DFT results

Q: What does transition-state theory on RPBE with r2SCAN+rVV10's prefactor give for a single Cl adatom on the Ta(100) surface (remark: the same calculation in r2SCAN+rVV10 missed its lab check on barriers; only a scale, as the barrier is under 3 kT)?
A: The per-path rate constant for hopping in the lowest-barrier direction at 250 °C is 3.6e+11 s⁻¹ and the per-path rate constant for hopping in the lowest-barrier direction at 400 °C is 6.6e+11 s⁻¹.